1. a-SiO2 (4.1 OH/nm²), reaction O-H* + O-Ge(OH)3* → (O)2Ge(OH)2* + H2O (condensation; following O-H* + GeCl4 → O-GeCl3* + HCl and then O-GeCl3* + H2O → O-GeCl2(OH)* + HCl and then O-GeCl2(OH)* + H2O → O-GeCl(OH)2* + HCl and then O-GeCl(OH)2* + H2O → O-Ge(OH)3* + HCl; the grafted Ge is bonded to one O of the surface), 1.45 nm² cell: transition-state theory on HSE06-D3(BJ)//r2SCAN+rVV10 (remark: not checked against measurements; one patch of a glass that a learned potential made) common logarithm of the barrier-crossing rate coefficient in s⁻¹ at 100 °C 3.3, common logarithm of the barrier-crossing rate coefficient in s⁻¹ at 200 °C 5.1, common logarithm of the barrier-crossing rate coefficient in s⁻¹ at 300 °C 6.2, common logarithm of the barrier-crossing rate coefficient in s⁻¹ at 400 °C 7.0